Computed values

(3 1 -2)-oriented Nd5NSe4 surface (space group No. 12); r2SCAN (remark: on (31−2), N next to Nd, H to N and Nd); activation barrier Ea for NH3(ads) dissociation calculated with the r2SCAN functional 0.61 eV; r2SCAN TS energy for NH3 dissociation relative to the gas-phase molecule and clean surface -0.23 eV
(0 0 1)-oriented Tb2PbO surface (space group No. 129); r2SCAN (remark: on (001), N next to Tb, H to Pb and Tb); activation barrier Ea for NH3(ads) dissociation calculated with the r2SCAN functional 1.55 eV; r2SCAN activation energy for NH3 dissociation from the gas phase 0.59 eV; final-state energy for NH3 dissociation onto adjacent sites (r2SCAN) 0.47 eV; r2SCAN TS energy for NH3 dissociation relative to the gas-phase molecule and clean surface 0.59 eV
(01-15)-oriented Y2Mg2Si2Te surface (space group No. 166); r2SCAN (remark: on (01−15), N next to Y, H to Si and Y); activation barrier Ea for NH3(ads) dissociation calculated with the r2SCAN functional 1.04 eV; r2SCAN TS energy for NH3 dissociation relative to the gas-phase molecule and clean surface -0.07 eV; final-state energy for NH3 dissociation onto adjacent sites (r2SCAN) -0.50 eV
Nd4SmTbTa2N8 (space group C2/m), (100) surface; r2SCAN (remark: on (100), next to Nd); activation barrier Ea for NH3(ads) dissociation calculated with the r2SCAN functional 0.88 eV; final-state energy for NH3 dissociation onto adjacent sites (r2SCAN) -2.64 eV; r2SCAN TS energy for NH3 dissociation relative to the gas-phase molecule and clean surface -0.04 eV
(10-10)-oriented scandium monobismuthide surface (space group No. 194); r2SCAN (remark: on (10−10), N next to Sc, H to Bi and Sc); activation barrier Ea for NH3(ads) dissociation calculated with the r2SCAN functional 1.07 eV; r2SCAN TS energy for NH3 dissociation relative to the gas-phase molecule and clean surface -0.15 eV
(10-12)-oriented Eu2HfN3 surface (space group No. 164); r2SCAN (remark: on (10−12), N next to Eu, H to Eu and N); activation barrier Ea for NH3(ads) dissociation calculated with the r2SCAN functional 0.31 eV
(0 0 1)-oriented TaW3B4 surface (space group No. 44); r2SCAN (remark: on the first side of (001), N next to W, H to B and W); activation barrier Ea for NH3(ads) dissociation calculated with the r2SCAN functional 1.49 eV; r2SCAN activation energy for NH3 dissociation from the gas phase 0.27 eV; final-state energy for NH3 dissociation onto adjacent sites (r2SCAN) -0.10 eV; r2SCAN TS energy for NH3 dissociation relative to the gas-phase molecule and clean surface 0.27 eV
(1 0 1)-oriented Fe5Sn7 surface (space group No. 107); r2SCAN (remark: on the first side of (101), next to Fe); activation barrier Ea for NH3(ads) dissociation calculated with the r2SCAN functional 1.06 eV; r2SCAN TS energy for NH3 dissociation relative to the gas-phase molecule and clean surface -0.04 eV
(1 0 -1)-oriented La5NSe4 surface (space group No. 12); r2SCAN (remark: on (10−1), N next to La, H to La and N); activation barrier Ea for NH3(ads) dissociation calculated with the r2SCAN functional 0.41 eV; r2SCAN TS energy for NH3 dissociation relative to the gas-phase molecule and clean surface -0.36 eV
(1 1 1)-oriented MgCu4Sn-type LuMgNi4 surface; r2SCAN (remark: on the second side of (111), nearest to Ni); activation barrier Ea for NH3(ads) dissociation calculated with the r2SCAN functional 0.20 eV; r2SCAN TS energy for NH3 dissociation relative to the gas-phase molecule and clean surface -0.9 eV; final-state energy for NH3 dissociation onto adjacent sites (r2SCAN) -2.23 eV
(1 1 1)-oriented LaCuGeN surface (space group No. 129); r2SCAN (remark: on (111), nearest to N); activation barrier Ea for NH3(ads) dissociation calculated with the r2SCAN functional 0.69 eV; r2SCAN TS energy for NH3 dissociation relative to the gas-phase molecule and clean surface -0.12 eV
(0 1 0)-oriented Ga3Al5Ge6SiAs9 surface (space group No. 8); r2SCAN (remark: on (010), N next to Al, H to Ge); activation barrier Ea for NH3(ads) dissociation calculated with the r2SCAN functional 0.89 eV; r2SCAN TS energy for NH3 dissociation relative to the gas-phase molecule and clean surface -0.74 eV; final-state energy for NH3 dissociation onto adjacent sites (r2SCAN) -1.36 eV